First-principles data

Q: What does r2SCAN give for Li14MgSi4 (I-42d, No. 122)?
A: The field gradient Vzz (Mg) is -0.42 ×10²¹ V/m², the field gradient's asymmetry (Mg) is 0.00, the quadrupole coupling size (Mg) is 2.01 MHz, the highest NQR line (Mg) is 0.602 MHz, the field gradient Vzz (Si) is 0.56 ×10²¹ V/m² and the field gradient's asymmetry (Si) is 0.62.

Task: estimate the r2SCAN result for Ca2Bi2O2Se3 (C2/m).
Answer: electrons per atom (filled shells, Se 4p) 4.8 and band centre from the valence band top (filled shells, Se 4p) -2.48 eV

Task: estimate the r2SCAN result for VPd2Pt3 (P21/m, No. 11).
Answer: electrons per atom (filled shells, V 3d) 3.7, band centre from the Fermi level (filled shells, V 3d) -2.25 eV, electrons per atom (filled shells, Pd 4d) 9.2, band centre from the Fermi level (filled shells, Pd 4d) -3.18 eV, electrons per atom (filled shells, Pt 5d) 8.9 and band centre from the Fermi level (filled shells, Pt 5d) -3.52 eV

Task: estimate the HSE06 result for Hg2Mn3O8 (C2/m).
Answer: sizes of the largest moments within atomic spheres (Mn) 2.69 μB

Task: estimate the r2SCAN+rVV10 result for TlIn2GaCl4 (P2/m).
Answer: distance to the next valence band 0.21 eV

Task: estimate the r2SCAN result for TiTaFeIr (F-43m, No. 216).
Answer: mean Bader basin volume (Ti) 9.3 Å³, mean Bader basin volume (Ta) 13.9 Å³, mean Bader basin volume (Fe) 13.7 Å³ and mean Bader basin volume (Ir) 22.6 Å³

Task: estimate the r2SCAN+rVV10 result for BaAgTe2S4 (I-42m, No. 121).
Answer: nearest neighbours (Ag–S) 2.56 Å, nearest neighbours (Te–S) 2.64 Å and nearest neighbours (Ba–S) 3.23 Å

Q: What does r2SCAN+rVV10 give for CaPS4 (P-1, No. 2)?
A: The electrons per atom (filled shells, P 3p) is 2.8, the electrons per atom (filled shells, S 3p) is 4.6 and the band centre from the valence band top (filled shells, S 3p) is -2.17 eV.